Calculations on the (0001) surface of Ge3Se2I2 (R-3m) with r2SCAN+rVV10 yield a surface energy of 0.13 J/m².